Simulation summary

r²SCAN+rVV10 gives palladium diselenide (Pa-3, no. 205) ((010)-plane biaxial strain: +1.5%) a ρ of 7.258 g/cm^3, a mean nearest-neighbour (NN) spacing of 2.453 Å, a shortest bond length from Se to its first coordination sphere of 2.399 Å, a longest Se–X distance (X = first-shell neighbor) of 2.643 Å and a strain component in the direction normal to (010) of -2.021 %. As measured, unstrained PdSe2 (distorted pyrite-type orthorhombic, Pbca) has a density of 6.77 g/cm³. GGA-PBE predicts that GaInAsBi (R3m, no. 160) has a ρ of 6.177 g/cm^3, a mean nearest-neighbour (NN) spacing of 2.617 Å, a unit-cell parameter a of 4.467 Å, a unit-cell parameter c of 21.86 Å and a ⟨d⟩ from the Bi site to its 4 NNs of 2.808 Å. r²SCAN predicts that NbRuTiN3 (P3m1, no. 156) has a ρ of 7.746 g/cm^3, a mean nearest-neighbour (NN) spacing of 2.095 Å, a unit-cell parameter a of 3.107 Å, a unit-cell parameter c of 7.281 Å and a ⟨d⟩ from the Ru site to its 6 NNs of 2.171 Å. PBE+D3(BJ) gives TaPtS4 (P2/m) a ρ of 7.309 g/cm^3, a mean nearest-neighbour (NN) spacing of 2.428 Å, a unit-cell parameter a of 5.480 Å, a unit cell dimension b of 3.498 Å, a unit-cell parameter c of 5.977 Å and a cell angle beta (conventional cell) of 90.51 degrees.